First-principles data

Crystal  Symmetry  Case  Functional  Remark  Result  experiment
B2 NiAl  Pm-3m  Ir substituting for Ni, 1 in 16  DFT-HSE06  -  DOS within ~0.4 eV of EF 0.291 states/eV per atom  -
ScCoPtGa(110) surface  #216  thickness t = 8.7 Å  DFT-PBEsol  -  electron work function 4.07 eV  -
Ga₂Al₂TeSe₃  #156  neutral vacant selenium site (Vac(Se)) (site 2 of 6), 48-atom supercell, referenced to the pure elements  PBEsol+D3(BJ)  doubtful: it includes the strain energy of another functional's geometry  E_form 3.13 eV  -
FrPbF3  Pm-3m  Al substituting for Pb, 1 in 7  DFT-HSE06  -  calculated largest energy gap near the Fermi level 4.766 eV; calculated energy gap between occupied and unoccupied states 0.000 eV  -
Nb6PtAg  Pm-3  Ni substituting for Pt, 1 in 4  BEEF-vdW  -  DOS within ~0.4 eV of EF 1.105 states/eV per atom  -
CdHg4SeTe4  Imm2  (010) surface, 9.1 Å film  DFT (LDA)  -  ionization potential 5.20 eV  -
Ba2Ag  P-3m1  (10-10) surface, 4.1 Å film  DFT-r2SCAN  -  electron work function 2.32 eV  -
ordered ScSe₀.₅S₀.₅  #160  neutral interstitial carbon atom (Cᵢ), 52-atom supercell, referenced to the pure elements  r²SCAN+D3(BJ)  -  E_form 3.01 eV  -
PdNiGe  #129  gallium dopant on a nickel site (Ga(Ni)), x_Ga = 12.5%  TM  -  DOS within ~0.4 eV of EF 0.423 states/eV per atom  -
CaY2Au2CuIn3  Amm2  -  PET-OMat-S (machine-learned potential)  -  atomic volume 22.7 Å^3/atom  -
HgB2C8N8  P-3m1  sheet, 2 layers  rVV10  -  cleavage energy Ecl 0.41 J/m^2  -
In₃Ga₃As₂Sb₄  #25  -  DFT-HSE06  -  calculated largest energy gap near the Fermi level 0.286 eV; calculated energy gap between occupied and unoccupied states 0.286 eV  -
Sr2Pt4Ga3Bi  C222  neutral Bi-on-Ga antisite (5-fold site), 30-atom cell  DFT-r2SCAN  -  DOS within ~0.4 eV of EF 0.411 states/eV per atom  -
CaY₆Se₈  #225  neutral vacant yttrium site (Vac(Y)), 60-atom host supercell  DFT-r2SCAN  doubtful  DOS within ~0.4 eV of EF 0.315 states/eV per atom  -
wurtzite ZnS  P63mc  -  DD-r²SCANH  -  calculated largest energy gap near the Fermi level 4.035 eV; calculated energy gap between occupied and unoccupied states 4.035 eV  band gap = 3.91 eV (2H, 2 K, gap at Gamma)
BaSrMgPd(112̄0) surface  #160  thickness t = 11.4 Å  r²SCAN+SOC  -  surface formation energy 0.44 J/m^2  -